DFT results

r2SCAN+rVV10 run on CsAsS2 (C2/c) finished: calculated band gap = 2.06 eV
HSE06 run on LiGdAuIn (F-43m) finished: calculated band gap = 0.20 eV
HSE06 run on C12H8Br2FeN4 (Pnnm) finished: calculated band gap = 2.57 eV
HSE06 run on Cs2NaAlH6 (Fm-3m) finished: calculated band gap = 3.16 eV